According to PBEsol on HSE06 geometries, a nickel substitutional (Ni_C) in cubic diamond (carbon) (charge -1, spin 3/2, about Td symmetry, nucleus: Ni with 4 C at 1.77 Å, part of the defect and with the most spin) (remark: transition-metal guests' couplings missed their lab check; much of the isotropic part may be the PAW potential's error; the orbital term is left out, and may be large) has an isotropic ⁶¹Ni hyperfine coupling a of 15.8 MHz.